First-principles data

DFT-HSE06 gives Pd substituting for Hf in baddeleyite-type HfO2 (total magnetization (μB): 1 for q = -1, 0 for q = -2, metastable minimum for q = -2) (remark: a lower electronic state was found) a transition level ε(-/2-) measured from the VBM of 3.35 eV and a transition level ε(-/2-) measured down from the CBM of 2.37 eV.
DFT-HSE06 gives Ir substituting for C in 4H-SiC (Wyckoff 2a site, 4-fold coordinated by Si, mean neighbour distance 1.89 Å) (remark: spin-orbit coupling matters here, and is left out; less sure for a partly filled d or f shell; a charge may not be stable; the host's gap may be too narrow) a transition level ε(+/0) measured from the VBM of 2.53 eV, a transition level ε(+/0) measured down from the CBM of 0.61 eV, a transition level ε(0/-) measured from the VBM of 2.53 eV and a transition level ε(0/-) measured down from the CBM of 0.60 eV.